Simulation summary

With DFT (LDA), we obtain for a bilayer of α-In2Se3-type In2S3 (fourfold side down) on α-In2Se3-type In2S3 (fourfold side up) midway between AcBbA BcCaB and AcBbA CaAbC stacking (under 8 GPa of vertical compressive stress, atomic planes lettered upward, capitals mark anions) (remark: not checked against measurements; a layer's own planes slip at some shifts, so it may keep its form only by symmetry) an energy (enthalpy) relative to AcBbA BcCaB stacking of 97.60 meV per unit cell and a vertical separation between the closest atomic planes of neighboring layers of 2.365 Å.